DFT results

compound  symmetry  system  functional  remark  result
F_O defect in a-In-Ga-O (In/Ga = 1/1)  -  O site with d(O–Ga) = 1.83 Å and d(O–In) = 2.11, 2.16 Å in the defect-free cell, εF at CBM, μ = ½E(F2) and ½E(O2)  HSE06 hybrid DFT  a learned potential made the glass; not checked against measurements; one site in one model; includes a lasting rearrangement of the glass  formation energy (charge -1) 0.51 eV
Ar + Mo system (two neutral atoms in free space)  -  spin treatment: unrestricted, state: lowest found  scalar-relativistic r²SCAN  -  net number of unpaired spins (1.2 Å apart) 4; net number of unpaired spins (1.3 Å apart) 4; net number of unpaired spins (1.4 Å apart) 4; net number of unpaired spins (1.5 Å apart) 4; net number of unpaired spins (1.6 Å apart) 4; net number of unpaired spins (1.8 Å apart) 4
Ge (germanium)  -  defect pair of hydrogen in an interstitial position and a monovacancy, spin-polarized, total moment 0 μB at charge state -1 and 1 μB at charge state -2  HSE06 hybrid DFT  the spin is unsure; other motions may carry the capture; such barriers missed their lab check, and real ones can be far lower  Marcus capture barrier (hole capture at charge -2) 0.46 eV
β-Si3N4(0001) with NH2 and NH coverages of 6.0 and 6.0 nm⁻²  -  etch step (*N)2(*NH)GeF + HCl(g) → (*N)2GeClF···*NH2 (HCl adding across the Ge-N back bond (to *NH); Ge in place of the reacting Si atom), in-plane cell area of 1.50 nm²  HSE06-D3(BJ)//r²SCAN+rVV10 with a CCSD(T) cluster correction  r2SCAN+rVV10 missed its lab check on barriers; a higher saddle may lie on the way; a proton is already shared or passed in the adsorbed state  activation barrier (from the adsorbed state) 1.28 eV
borophosphosilicate glass with three B and two P to 14 Si (modelled as Si28B6P4O75)  -  one N2 molecule, at one cell's bottleneck, in a ring of 7 Si, 1 B, 3 P and 11 O atoms, centred 2.39 Å from the nearest atom of the undisturbed glass, closest contact N to O 2.58 Å  r²SCAN on r²SCAN+rVV10 geometries  not checked against measurements; the glass is a bond-switching model  barrier to permeation (highest point of the easiest path through the glass, relative to the free gas) 0.75 eV; barrier to diffusion (highest point of the easiest path through the glass, relative to the lowest site) 0.78 eV
decomposition of adsorbed CH3C(CH2)(CH3)N to adsorbed CH3C(CH)(CH3)N and adsorbed H on the silicon-terminated (10-11) face of hexagonal MoSi2  -  -  rev-vdW-DF2  -  C-H distance in the transition state (breaking bond) 1.74 Å; magnitude of the transition state's imaginary frequency (rigid slab) 834 cm-1; net Bader charge on the adsorbate in the transition state -2.18 e; zero-point correction to the forward barrier -0.17 eV
low-density a-InGaZnO4 (ρ = 5.53 g/cm³)  -  Zn atom (neighbours O at 1.99, 1.99 and 2.03 Å; H at 1.76 Å; nearest metal Ga at 2.89 Å; 1.76 Å from the defect) at an O vacancy holding one H (charge +1; as H on metal; the missing O was bonded to 3 In and 1 Zn; nearest metals In at 1.8 Å, In at 2.5 Å, In at 2.8 Å, In at 2.9 Å and Zn at 3.0 Å)  LAK on r²SCAN geometries  such values missed their lab check; a learned potential made the glass  quadrupole coupling C_Q of ⁶⁷Zn 27.3 MHz; field-gradient asymmetry η 0.49
quartz (silica)  No. 154  defect pair of germanium on the silicon site and aluminum on the silicon site, charge 0, spin 1/2, about C1 symmetry, nucleus: Si with 4 O at 1.60 to 1.62 Å, 3.89 Å from the atom with the most spin  DD-PBE0 on HSE06 geometries  HSE06, which gave the structure, may spread the hole too far; the isotropic part lacks core polarization  isotropic ²⁹Si hyperfine coupling a 2.50 MHz; axial ²⁹Si hyperfine coupling b (A∥ = a + 2b) -0.48 MHz